First-principles data

With LAK on r²SCAN geometries, we obtain for a Zn atom (bonded to 4 O; 2.16 Å from the defect) at an O vacancy holding one H (charge -1; as H on metal; the missing O was bonded to 2 In and 1 Zn; nearest metals In at 1.6 Å, In at 1.8 Å, Zn at 2.2 Å, Zn at 2.6 Å and In at 3.4 Å) in amorphous InGaZnO4 of low density (5.24 g/cm³) (remark: such values missed their lab check; a learned potential made the glass; metals trap two of the electrons, and in HSE06 such forms are almost never as stable as charge +1; the sign means little, as η is near 1) a ⁶⁷Zn quadrupolar coupling constant C_Q of -19.9 MHz.
With r²SCAN+rVV10//rev-vdW-DF2, we obtain for the reaction SiH(CH3)3* → Si(CH3)3* + H* on Ru(0001) precovered with 11.8 Si per nm² (1.02 nm² cell) (remark: the same calculation in rev-vdW-DF2 missed its lab check on clean surfaces' barriers; the surface itself rearranges; the layer rearranges into a lower form than its reference; counts from the reactant's rearranged layer) an activation energy from the adsorbed reactant of 0.24 eV.
Calculations on (cyclopentadienyl)tris(dimethylamido)hafnium adsorbed on a full inhibitor layer of 1,3-dimethylimidazol-2-ylidene (bound by IMe → C5H7N2* + ½ H2; 3.4 per nm²), less one molecule per cell, on clean Cu(111) (lateral cell area: 1.48 nm²) with r²SCAN+rVV10 yield a shortest H(molecule)–H(inhibitor) distance of 2.09 Å, a vertical distance of the precursor's Hf above the undisturbed layer's highest heavy atom of 2.1 Å and a net Bader charge of the adsorbed molecule of -0.02 e.
Calculations on a Si dangling bond (backed by one Ge, one O and one Si) with added O near the interface of HfO2/SiO2 on Si0.75Ge0.25(001) strained to Si (interface 1 (upper (001) face of Si<sub>0.75</sub>Ge<sub>0.25</sub> under SiO<sub>2</sub>), 0.6 Å into Si<sub>0.75</sub>Ge<sub>0.25</sub>) with HSE06 hybrid DFT (remark: one site in one model; the site was built around H, so may be tight; a lower structure may be missing; not checked against measurements) yield an energy gain on capture of a free O atom (positive if bound) without change of the charge state 0 of 5.30 eV.
Calculations on the reaction AlH3Cl* → AlH2Cl* + H* on Ir(111) with optB88-vdW//rev-vdW-DF2 (remark: the same calculation in rev-vdW-DF2 missed its lab check; a bond is so stretched that an adsorbate may be little more than its pieces; no saddle was found on the path) yield a barrier along the proposed path, relative to the adsorbed reactant of 0.17 eV.
Calculations on the Σ9 (114)[1-10] symmetric tilt grain boundary in bcc Mo (pulled along its normal at 0 K with the lateral lattice held, 36-site bicrystal 4.5 Å across at its narrowest with boundaries 14 Å apart, 520 eV cutoff, strain counted from the clean bicrystal's length) with r2SCAN meta-GGA yield a distance between the Mo-Mo neighbours that the load stretches most (at the highest stress) of 3.89 Å, a radius of the largest void, to the nearest nucleus (at the highest stress) of 2.4 Å and a largest lateral slip between neighbouring atoms (at the highest stress) of 0.2 Å.
Calculations on CH<sub>2</sub>NH<sub>2</sub>* → CH<sub>2</sub>NH* + H* on the N-terminated ε-TaN(10-11) surface with RPBE//rev-vdW-DF2 (remark: not checked against measurements) yield a Δ<sub>r</sub>E for separately adsorbed species of -1.11 eV.
With r²SCAN+rVV10, we obtain for the band of the rock of CH3 bonded to C (mixed with the C-C stretch of CH3 bonded to C; rock of CH3 bonded to N; the 4th highest in wavenumber of 4 such; 2 modes per cell) at the reacting site after the step Hf(NEtMe)4 → Hf(NEtMe)3* + NEtMe* on clean Si(100)-p(2×2) with buckled dimers (lateral cell size 1.2 nm²) (remark: not checked against measurements; this method's intensities are noisy on Si and Ge, and weak ones by twofold or more; the product may have lower forms) an infrared intensity per cell for polarization perpendicular to the surface of 19 km/mol.
Calculations on the reaction CuH* → Cu* + H* on Al-terminated θ-CuAl2(001) with rev-vdW-DF2 (remark: this method puts whole depositions too far uphill; the surface itself rearranges) yield a Δ<sub>r</sub>E for separately adsorbed species of 0.24 eV.
With GGA-PBEsol, we obtain for the band of the Si-N stretch of NH2 bonded to Si (mixed with the motion of the slab's own bonds; bend of NH bonded to two Si; one mode per cell) at the reacting site after the step N-HfCl3* + NH3 → N-HfCl2(NH2)* + HCl (earlier: HfCl4 binds at N-H and loses Cl as HCl) on (0001) face of beta-Si<sub>3</sub>N<sub>4</sub> carrying 6.0 NH<sub>2</sub> sites and 6.0 NH sites per nm² (lateral cell size 1.5 nm²) (remark: not checked against measurements; the product may have lower forms) an infrared intensity per cell for polarization perpendicular to the surface of 1.5 km/mol.
Calculations on the reaction O-[C3H9Si]* + TaCl5 → O-TaCl4* + [C3H9Si]Cl at a full inhibitor layer of (dimethylamino)trimethylsilane (bound by SiMe3(NMe2) + H* → SiC3H9* + C2H7N; 2.8 per nm²), less one molecule per cell, on amorphous SiO<sub>2</sub> film surface with an areal OH density of 4.1/nm² (lateral cell area: 1.45 nm²) with r²SCAN+rVV10 (remark: one patch of a glass that a learned potential made; the slab has a lower form) yield a r‡(Si–Cl) for the reacting atoms of 3.60 Å, a r‡(Ta–O) for the reacting atoms of 2.08 Å, a r‡(Si–O) for the reacting atoms of 2.88 Å and a r‡(Ta–Cl) for the reacting atoms of 2.37 Å.
Calculations on O_i defect in a TiN(001)/a-SiO<sub>2</sub>/TiN(001) capacitor stack with an added O areal density of 1.7 nm⁻² (6.3 Å from the electrode surface plane at interface 1, inside amorphous SiO<sub>2</sub>, 8.6×10¹³ cm⁻²) with HSE06 hybrid DFT (remark: one site in one model) yield a defect charge q for the Fermi level at that of the electrode of -1 e, a change in the electrode's Bader electron count caused by the defect of -0.50, a shortest bond distance from the O atom, to a neighboring Si of 1.67 Å and a QTAIM atomic charge of O of -0.89 e.
With r²SCAN on HSE06 geometries, we obtain for the N<sub>i</sub>–H<sub>i</sub> complex in monoclinic hafnium oxide (charge -1, spin 1/2, about C1 symmetry, nucleus: O with 3 Hf at 2.03 to 2.06 Å, 4.36 Å from the atom with the most spin) (remark: this charge is never the stable one; in a test radical the isotropic part was over 25% off the all-electron value) an isotropic hyperfine interaction with the oxygen-17 nucleus of -11.4 MHz and a ¹⁷O dipolar hyperfine coupling T (A∥ = a<sub>iso</sub> + 2T) of -4.33 MHz.
With HSE06 hybrid DFT, we obtain for interstitial Ir in alpha-Al2O3 (space group R-3c) (net spin 0 μB at charge +3 and 1 μB at charge +2, in a metastable form at charge +3) (remark: the same atoms are lower as another defect) a (+2/+3) level relative to the valence band maximum of 4.15 eV and a (+2/+3) level's depth below the conduction band minimum of 3.96 eV.
Calculations on the gas-phase dissociative electron attachment e⁻ + TeH(NHMe) → Te(NHMe) + H⁻ with r²SCAN-D4//ωB97X-D3(BJ) (remark: not checked against measurements) yield a 0 K thermochemical threshold energy of 1.78 eV.
Calculations on hydrogen interstitial defect in amorphous In-Ga-Zn oxide of metal composition In:Ga:Zn = 1:3:2 (averaged over sites) with DD-PBE0 (remark: a learned potential made the glass; not checked against measurements; some of its traps are shallow in r2SCAN, and may ionise in a larger cell) yield a relative energy of OH beside two trapped electrons with respect to the hydride (q = -1) of -0.33 eV.